First-principles data

| Formula | System | Functional | Remark | (+1/0) charge-transition level measured from the valence-band top of bixbyite In2O3 [eV] |
|---|---|---|---|---|
| interstitially incorporated H close to where an amorphous Al2O3 film meets bixbyite-phase In2O3(001) | 2.6 Å into the bixbyite In2O3 from interface 2, bonded to 1 O at charge +1, bonded to 1 Al + 1 In at charge -1 | DFT-r2SCAN | one site in one model; one charge is only metastable; the same calculation in HSE06 missed its lab check | 4.49 |